Simulation summary

Within r²SCAN+D3(BJ), Nb-site Ta in NbRb2Cl6 in Fm-3m, cubic (1/4 substitution) is found to have a ΔE_sub of -0.09 eV.
In-site Ir (site 2 of 2) in ε-InSe (1/16 substitution) was studied in PET-OMat-S+D3(BJ) (machine-learned potential), where its ΔE_sub equals 2.81 eV.
Within r2SCAN, Zn-site Li (site 1 of 3) in ordered Cd0.5Zn0.5Te in P1, triclinic (1/6 substitution) is found to have a ΔE_sub of -0.06 eV.
Within optB86b-vdW, Se-site I (3-fold site) in a sheet of Bi2Sb2Se3Te3 (1/6 substitution) (remark: doubtful: it includes the strain energy of another functional's geometry) is found to have a ΔE_sub of -0.11 eV.
Se-site Sb (3-fold site) in V2Se3 in P2_1/m, monoclinic (1/18 substitution) was studied in r²SCAN+SOC (remark: doubtful: it includes the strain energy of another functional's geometry), where its ΔE_sub equals 1.96 eV.
Within r2SCAN, S-site Se (site 3 of 3) in AlTiLa3S7 in P6_3, hexagonal (1/14 substitution) is found to have a ΔE_sub of 0.36 eV.
Within rVV10, S-site As (site 2 of 10) in VZr2Hf2S10 in P3m1, trigonal (1/30 substitution) is found to have a ΔE_sub of 2.84 eV.
Ti-site Mo in α-AuTi (1/16 substitution) was studied in PET-MAD-S 1.6 (machine-learned potential), where its ΔE_sub equals 1.27 eV.
Within PBEsol, Hg-site Au (4-fold site) in Hg19Rb5 in I4/m, tetragonal (1/19 substitution) is found to have a ΔE_sub of 0.17 eV.
H substituting for N (next to 3 Hf and 3 Zr) in Hf2ZrN2 in R3m (1 in 14) was studied in r2SCAN, where its ΔE_sub equals 3.78 eV.
U-site Sc in ReUB3 in P6_3/mmc, hexagonal (1/12 substitution) was studied in PBEsol, where its ΔE_sub equals 0.25 eV.
Al-site Ge in Al2Ca3Si2 in C2/m, monoclinic (1/10 substitution) was studied in r²SCAN+D3(BJ)-ATM (remark: doubtful: it includes the strain energy of another functional's geometry), where its ΔE_sub equals -0.40 eV.
Ag-site Au in AgSrSi in I-4m2, tetragonal (1/10 substitution) was studied in PBEsol, where its ΔE_sub equals -0.85 eV.
S-site Cl in Nb5S4 in I4/m, tetragonal (1/12 substitution) was studied in HSE06, where its ΔE_sub equals 1.65 eV.
Ti-site Sc in Au4Pd2Ti in C2/m, monoclinic (1/4 substitution) was studied in MS-PBEl (remark: doubtful: it includes the strain energy of another functional's geometry), where its ΔE_sub equals -0.78 eV.
Ga substituting for Ge in Sr3GeO5 in I4/mcm (1 in 4) was studied in HSE06, where its ΔE_sub equals 2.12 eV.
Sn-site Bi (next to 2 S and 4 Se) in Sn2Pb4S3Se3 in P1, triclinic (1/4 substitution) was studied in OFR2 (remark: doubtful: it includes the strain energy of another functional's geometry), where its ΔE_sub equals 0.57 eV.
Within HSE06, Ge-site In (next to 3 Ir and 6 Mg) in IrMgGe in P-62m, hexagonal (1/9 substitution) (remark: doubtful: it includes the strain energy of another functional's geometry) is found to have a ΔE_sub of 1.17 eV.
Sr-site Ba (9-fold site) in Nb3Sr4O10 in I4/mmm, tetragonal (1/8 substitution) was studied in PET-OMAD-S (machine-learned potential), where its ΔE_sub equals 0.30 eV.
Within r²SCAN+rVV10, Rh-site Ag in Al3RhRu2 in P4/mmm, tetragonal (1/4 substitution) is found to have a ΔE_sub of 1.74 eV.
Pb-site Ga in α-PbO2 in Pbcn, orthorhombic (1/8 substitution) was studied in LDA (remark: doubtful: it includes the strain energy of another functional's geometry), where its ΔE_sub equals -0.50 eV.
Within r2SCAN, Pt-site Cd in L12 PtFe3 (1/8 substitution) (remark: doubtful: it includes the strain energy of another functional's geometry) is found to have a ΔE_sub of 1.96 eV.
Hf-site Sc in PtHfSi in Pnma, orthorhombic (1/8 substitution) was studied in r²SCAN+D3(BJ)+SOC (remark: doubtful: it includes the strain energy of another functional's geometry), where its ΔE_sub equals -0.22 eV.
Within PBEsol, Ti-site Ta in W6Ti in R-3m, rhombohedral (1/4 substitution) (remark: doubtful) is found to have a ΔE_sub of 0.17 eV.
Fe-site Ni in RhFe4Ta in F-43m, cubic (1/16 substitution) was studied in PBEsol, where its ΔE_sub equals -0.13 eV.
Within WC, substitutional Rh (11-fold site) in omega-Ti (1/36 substitution) (remark: doubtful: it includes the strain energy of another functional's geometry) is found to have a ΔE_sub of -1.16 eV.
Within MACE-MPA-0 (machine-learned potential), Mg-site As in rocksaline MoMgN2 (1/8 substitution) is found to have a ΔE_sub of 4.81 eV.
Mg-site P in post-perovskite MgGeO3 in Cmcm, orthorhombic (1/6 substitution) was studied in mBEEF (remark: doubtful: it includes the strain energy of another functional's geometry), where its ΔE_sub equals 4.47 eV.
Ru-site Fe in NiRuCa2Ge2 in P-4m2, tetragonal (1/4 substitution) was studied in r2SCAN, where its ΔE_sub equals 0.66 eV.
Within MACE-MPA-0 (machine-learned potential), Au substituting for Mg in MgBi2O6 in P42/mnm (1 in 4) is found to have a ΔE_sub of 5.66 eV.
Within PET-MAD-S 1.6 (machine-learned potential), Zn-site Al in Zn2AgMg in I4/mmm, tetragonal (1/16 substitution) is found to have a ΔE_sub of 0.19 eV.
In-site Mg in Ga2InLa4 in R-3m, rhombohedral (1/4 substitution) was studied in PET-OMAD-S (machine-learned potential), where its ΔE_sub equals 0.58 eV.